Compound & Space group & System & Method & Remark & Result \\
\hline
AsSb3 & Cm & -1% biaxial strain in the (100) plane & rVV10 & - & DOS near EF (about ±0.2 eV) 0.119 states/eV per atom \\
orthorhombic CoFeNi₂ & Pmm2 & -1% [001] uniaxial strain & LDA & - & DOS near EF (about ±0.2 eV) 1.101 states/eV per atom; mean magnitude of the group velocity on the Fermi surface 2.504 10⁵ m/s; spin polarisation near the Fermi level -64.53 %; maximum atom-resolved spin moment 2.555 Bohr magnetons; elastic strain energy 0.936 meV/atom; σ (uniaxial, tension positive) -2.860 GPa \\
rhombohedral As₃Tl₄ & R3̄m & at the lattice parameters of Sn₄As₃ & PBEsol & doubtful & DOS near EF (about ±0.2 eV) 0.533 states/eV per atom \\
orthorhombic O₄TiV & Cmmm & biaxially strained by -2.4% in the (100) plane & PBE & - & DOS near EF (about ±0.2 eV) 0.422 states/eV per atom; spin polarisation near the Fermi level 98.79 %; maximum atom-resolved spin moment 1.061 Bohr magnetons \\
cubic HgSnZn₂ & F4̄3m & under an applied pressure of 1 GPa & WC & - & DOS near EF (about ±0.2 eV) 0.381 states/eV per atom; mean magnitude of the group velocity on the Fermi surface 11.40 10⁵ m/s \\
cubic perovskite BaMoO3 & Pm-3m & - & PBE & - & DOS near EF (about ±0.2 eV) 0.395 states/eV per atom \\
orthorhombic B₂FeNi & Pmn2₁ & biaxially strained by -1% in the (001) plane & LDA & doubtful & DOS near EF (about ±0.2 eV) 0.254 states/eV per atom \\
orthorhombic AgCuRu & Imm2 & under an applied pressure of 3 GPa & PBEsol & - & DOS near EF (about ±0.2 eV) 1.139 states/eV per atom; mean magnitude of the group velocity on the Fermi surface 3.365 10⁵ m/s \\